Computed values

When a LiSbTe2(10-10) slab [#164] (7.4 Å thin film) is calculated with PBEsol, the ionization potential is 5.0 eV. We ran r²SCAN on Na3BSe2S [#9] and found that its energy of mixing from Na3BS3 and Na3BSe3 in the C2/c structure is 1.207 meV/atom. We ran PBE on GaIn2Sc3N6 [#5] and found that its computed band gap is 1.8 eV. When the (100) surface of Mn2RuPtP2 [Pmn21] (3.6 Å film) is calculated with PBEsol, the magnetic moment is 1.3 μB/atom. When a NiPtGe2(100) slab [#31] (5.4 Å thin film) is calculated with PBEsol, the density of states within about 0.2 eV of the Fermi level is 0.540 states/eV per atom. We ran vdW-DF-C09 on LaYTa2O8 [P2] and found that its formation energy is -3.6 eV/atom. When the Si_N defect in cubic AlN [#216] (1/16 substitution) is calculated with r²SCAN, the lattice constant a is 4.448 Å, the mean distance from the doped site to its 4 nearest neighbours is 2.253 Å and the change in volume per atom is 5.626 %. When Ti2SnO6 [C222] is calculated with r²SCAN, the computed band gap is 4.0 eV. We ran rev-vdW-DF2 on the V_Te× defect (site 6 of 6) in MoWSeTe3 [#8] (24 atoms per supercell) and found that its mean outward shift of the defect site's first shell of neighbours is -0.062 Å and its largest shift of a host atom is 0.091 Å. We ran r2SCAN+rVV10 on a 2D form of BiSbSeTe2 [#160] (1L nanosheet) and found that its electron effective mass is 0.14 m_e. We ran r²SCAN on the Ga_Si defect in GeSiO4 [#82] (+2.25% biaxial strain in the (001) plane, 1/4 doping) and found that its net spin moment of the cell is 1 μB and its largest spin moment on one atom is 0.188 μB. When an AgKSb2S4(100) slab [#5] (17.1 Å thin film) is calculated with PBE+D4 (remark: doubtful: it includes the strain energy of another functional's geometry), the surface energy is 0.2 J/m2. We ran PBEsol on a (100) film of Ta3Ga2 (about 10 Å thick, with Pb for the outermost Ga) and found that its work function is 4.2 eV. We ran r²SCAN on the Zn_Hg defect in HgPbSTe [#160] (1/8 substitution) and found that its computed gap between filled and empty levels is 0.000 eV. When a MoSi3C4(11-20) slab [#156] (7.8 Å thin film) is calculated with PBE, the surface energy is 2.2 J/m2. When B2 InY is calculated with r²SCAN, the bulk modulus is 61 GPa. When a 2D form of Sn2SSe [#26] (N = 3 layers) is calculated with rev-vdW-DF2 (remark: doubtful), the ionization potential is 4.6 eV. When a CrSb2(001) slab [#58] (6.3 Å thin film) is calculated with r²SCAN (remark: not the ground state), the density of states within about 0.2 eV of the Fermi level is 0.448 states/eV per atom, the spin polarisation near the Fermi level is 24.22 % and the largest spin moment on one atom is 3.809 μB. When the (11-20) surface of ZnSnN2 [R3m] (10.2 Å film) is calculated with PBEsol, the electron affinity is 4.8 eV. When Ni2Ti2GeSi [#11] is calculated with MACE-MPA-0 (machine-learned potential), the volume is 14 Å³/atom. We ran LDA on A15 GaNb3 and found that its density of states within about 0.4 eV of the Fermi level is 1.305 states/eV per atom. We ran r²SCAN on PbSnSi2Ge4 [#82] and found that its energy of mixing from SnSiGe2 and PbSiGe2 in the I-42d structure is 2.104 meV/atom. We ran PBE on the In_Sn defect in Sn2HfGeO8 [#71] (1/4 substitution) and found that its computed widest gap near the Fermi level is 1.380 eV and its computed gap between filled and empty levels is 0.000 eV. We ran HSE06+D3(BJ) on a PbMgO2(100) slab [#129] (9.6 Å thin film) and found that its ionization potential is 5.7 eV.